First-principles data

PBEsol on rescaled r2SCAN geometries gives an unsupported 1.07-nm-thick nanosheet with (100) faces, made of Cu (copper) [Fm-3m] (6 atomic layers, 300 K, current along [011]) (remark: not checked against measurements) a G_ball/W (ΔEF = -0.2 eV) of 15.6 G₀/nm, a G_ball/W (ΔEF = -0.1 eV) of 15.6 G₀/nm, a G_ball/W (ΔEF = +0.1 eV) of 16.0 G₀/nm and a G_ball/W (ΔEF = +0.2 eV) of 16.4 G₀/nm. r2SCAN gives Mn segregated at the Σ9 (221)[1-10] symmetric tilt grain boundary in fcc Ir (substituting on the most compressed Ir site, one solute atom per 0.89 nm²) (remark: this method missed its lab check) an E_seg vs. substitutional solute in bulk Ir (E_seg < 0: segregation favored) of -0.03 eV. PBEsol gives Ag diffusing interstitially in 4H-carborundum (path: the lowest for long-range travel within one plane, charge +1) (remark: a rival form or path lies close; not checked against measurements) a lowest principal value of the elastic dipole difference, saddle point minus orientation-averaged ground state (positive = expansive) of -3.7 eV, a ΔP2 (ΔP1 ≤ ΔP2 ≤ ΔP3), principal values of the saddle-point elastic dipole minus the orientation-averaged ground-state dipole, positive = expansive of -0.5 eV and a maximum eigenvalue of the elastic dipole difference P_saddle − ⟨Pgs⟩, with ⟨ ⟩ the average over orientations (positive = expansive) of 10.6 eV. r2SCAN predicts that an O atom (bonded to 2 In and 1 Ga; 3.71 Å from the defect) at interstitial H (charge -1; as a hydroxyl; nearest metals Zn at 2.5 Å, Zn at 2.6 Å, In at 2.7 Å, In at 2.9 Å and Zn at 2.9 Å) in a-In–Ga–Zn–O with cation ratio In:Ga:Zn = 2:1:3 (remark: such values missed their lab check; a learned potential made the glass; it may ionize in a larger cell; metals trap two of the electrons, and in HSE06 such forms are almost never as stable as charge +1) has a ¹⁷O quadrupolar coupling constant C_Q of 4.22 MHz and a ηQ of 0.32. a collision-limit estimate on PBE0-D3(BJ) predicts that the gas-phase reaction MgCp2(NH2Me) → MgCp2 + MeNH2 (remark: not checked against measurements) has a log10(k∞,max/s⁻¹) at 200 °C of 11.8 and a log10(k∞,max/s⁻¹) at 300 °C of 12.7. ωB97M-V/C-PCM//B3LYP-D4 gives the aqueous Sc(OH)F(H2O)-OSc(OH)2(H2O) + HF2⁻ reaction (Sc–O cleavage, Sc2O3 cluster model) (3 further explicit waters, etchant at 1 mol/L, an alternative to the lowest path found, a path on which the metal first binds the new group) (remark: this method missed its lab check; the metal has fewer neighbors than in many solids, so may react far more easily than its film; the metal may hold too few waters; ωB97M-V's barriers on metals are below measured ones; forms with a further bridge, which can be much lower, were left out) an activation free energy at 25 °C (largest rise from the reactants or any earlier minimum) of 70.7 kJ mol⁻¹. r2SCAN+rVV10 on rev-vdW-DF2 geometries predicts that an ordered monolayer of the thiol C11H25NS (R-SH → RS* + H*, R = 11-aminoundecyl, H* on a surface anion) on clean (-111) surface of monoclinic HfO2 (2.29 molecules per nm², 1 per cell) (remark: this kind of calculation missed its lab check; such changes were mostly too negative) has a surface-dipole contribution to the work function change on coating (vacuum-level step, no band bending) of -1.49 eV. RPBE-D3//r2SCAN+rVV10 gives NH3 adsorbed at the bare (1-102) face of α-Al2O3 (coverage 0.82 per nm², intact) an adsorbate binding energy Eb (more negative = stronger binding) of -1.56 eV. r2SCAN predicts that AlAs (aluminium arsenide) [F-43m] (in tension along [110], other stresses relaxed) has a d(Al–As) of the most stretched bond at tensile strain ε = 12.5% of 2.575 angstrom, a d(Al–As) of the most stretched bond at tensile strain ε = 15% of 2.602 angstrom, a d(Al–As) of the most stretched bond at tensile strain ε = 17.5% of 2.630 angstrom, a d(Al–As) of the most stretched bond at tensile strain ε = 20% of 2.659 angstrom, a d(Al–As) of the most stretched bond at tensile strain ε = 22.5% of 2.688 angstrom and a d(Al–As) of the most stretched bond at tensile strain ε = 25% of 2.717 angstrom. ωB97M-V//PBE0-D3(BJ) gives the gas-phase reaction Al(CH3)F2 → AlF2 + CH3 (remark: not checked against measurements) a molar reaction enthalpy at 298 K of 366.4 kJ mol⁻¹. r2SCAN+rVV10 predicts that w-Al0.75Sc0.25N:B with B at 8.33% of cation sites ((0001) film at -1% biaxial strain, one quasi-random Al32Sc12B4N48 cell) (remark: not checked against measurements) has an a-axis length of 3.174 angstrom and a cell parameter c of 5.005 angstrom. r2SCAN gives polar orthorhombic (Pca21) HfO2 with Sr on 9.38% of the cation sites and compensating vacancies on 4.69% of the O sites (stress-free, one quasi-random Hf29Sr3O61 cell, single domain, axis 1 the long one and 3 along the polarization as counted from fluorite) (remark: not checked against measurements; the polar phase is strongly distorted; functionals disagree widely) a d33,f with in-plane substrate clamping, along c of -2.12 pm/V. PBE0-D3(BJ)//ωB97X-D3(BJ) predicts that gaseous BF3(SMe2) (name: (dimethyl sulfide)trifluoroboron) (remark: not checked against measurements) has a vertical ionization potential of 10.32 eV, an adiabatic ionization energy (cation is a weakly bound complex of fragments) of 8.76 eV, an adiabatic electron affinity EA_ad (anion fragments into a weakly bound complex) of 0.30 eV and a vertical electron detachment energy of the weakly bound anionic fragment complex of 3.90 eV. r2SCAN gives Ce-doped polar orthorhombic Hf0.5Zr0.5O2 (Pca2₁) with Ce on 3.12% of cation sites (stress-free, one quasi-random Zr16Hf15CeO64 cell, single domain, axis 1 the long one and 3 along the polarization as counted from fluorite) (remark: not checked against measurements) a stiffness matrix element C11 of 363 GPa, a stiffness matrix element C22 of 398 GPa, a stiffness matrix element C33 of 389 GPa, a stiffness matrix element C23 of 130 GPa, a stiffness matrix element C13 of 107 GPa and a stiffness matrix element C12 of 141 GPa. r2SCAN+rVV10 gives Si-doped polar orthorhombic (Pca2_1) ZrO2 with Si on 3.12% of the cation sites and uncompensated vacancies on 1.56% of the O sites (stress-free, one quasi-random Zr31SiO63 cell, uniform polarization reversal through the tetragonal structure) a mean anion–cation relative displacement of 0.539 angstrom and a path-averaged effective charge of an anion of -1.96 e. LDA on r2SCAN geometries gives glide on (110) with slip vector 1/2[1-10] in InP (indium monophosphide) [F-43m] (remark: not checked against measurements) a γ_usf, relaxed parallel as well as perpendicular to the slip plane of 1149 mJ/m².